GaFe3B [Pm-3m, #221] was studied in PBEsol, where its spin polarisation near the Fermi level equals -70.92 % and its largest spin moment on one atom equals 1.453 μB.
SrCaRu2O6 [P4/mmm] (at 12 GPa) was studied in PBEsol, where its spin polarisation near the Fermi level equals 8.71 %.
Within PBEsol, CuCs2F4 [I4/mmm, #139] (cell parameters taken from Cs2AgF4) is found to have a spin polarisation near the Fermi level of -99.40 % and a largest spin moment on one atom of 0.690 μB.
NbRuSr2O6 [P4/mmm, #123] (ε_[110] = +1%, uniaxial) was studied in PW91 (remark: doubtful), where its spin polarisation near the Fermi level equals -48.37 %.
Within LDA, VW3S8 [P-6m2, #187] (biaxially strained by -0.75% in the (0001) plane) (remark: doubtful: the run may have ended in a false, metastable or unconverged electronic or spin state) is found to have a spin polarisation near the Fermi level of -2.42 % and a largest spin moment on one atom of 0.116 μB.
Within PBE, Co10LaNd [Pmmm, #47] (biaxially strained by -1% in the (100) plane) (remark: doubtful) is found to have a spin polarisation near the Fermi level of -43.16 %.
Within vdW-DF, CaCu5-type lanthanum pentanickel (at 8 GPa) (remark: doubtful: the smearing may have much effect on the result) is found to have a spin polarisation near the Fermi level of -12.60 % and a largest spin moment on one atom of 0.188 μB.
Within PBEsol, ZrCoLa2O6 [P4/mmm, #123] (remark: doubtful) is found to have a spin polarisation near the Fermi level of -16.32 % and a largest spin moment on one atom of 0.267 μB.
Within PBEsol, Fe3NiN [Pm-3m] (-0.75% uniaxial strain along [110]) is found to have a spin polarisation near the Fermi level of -42.41 %, a largest spin moment on one atom of 2.276 μB, an energy relative to the unstrained cell of 0.489 meV/atom and a uniaxial stress, positive in tension of -1.402 GPa.
L10 FeNi [P4/mmm, #123] (at 20 GPa) was studied in PBE (remark: doubtful), where its spin polarisation near the Fermi level equals -19.88 %.
Heusler Co2ZnGe was studied in RPBE (remark: doubtful), where its spin polarisation near the Fermi level equals 44.39 %.
Within PBEsol, RuZrSr2O6 [I4/m, #87] (biaxially strained by -3% in the (001) plane) is found to have a spin polarisation near the Fermi level of -91.43 %, a largest spin moment on one atom of 1.374 μB, an energy relative to the unstrained cell of 25.66 meV/atom and a mean in-plane stress, positive in tension of -10.63 GPa.